Simulation summary

Calculations on a Ga atom (bonded to 4 O; 2.75 Å from the defect) at an O vacancy holding two H (charge 0; as two H on metals; the missing O was bonded to 3 In and 1 Zn; nearest metals In at 2.0 Å, In at 2.1 Å, Zn at 2.5 Å, In at 2.6 Å and Zn at 3.2 Å) in a-InGaZnO (In:Ga:Zn = 2:1:3) with HSE06 on r2SCAN geometries (remark: such values missed their lab check; a learned potential made the glass) yield a quadrupole coupling C_Q of ⁷¹Ga of 17.8 MHz. With r2SCAN+rVV10, we obtain for the reaction Si-H* + FeCp2 → Si-Fe(C5H5)* + CpH (ligand exchange on a hydrogen-ended surface) on Si(100)-(2×1), with one H on each dimer atom (1.18 nm² cell) (remark: not checked against measurements; a spin crossing wasn't calculated) an activation barrier (from the adsorbed state) of 2.09 eV, a transition-state energy (relative to the separated reactants) of 1.57 eV and a reverse barrier (from an intermediate) of 0.15 eV.